LaSc3O6 (P3m1, no. 156), keeping the LaY3O6 lattice
functional: PBE
hole eff. mass (directional harmonic avg.): 4.104 mₑ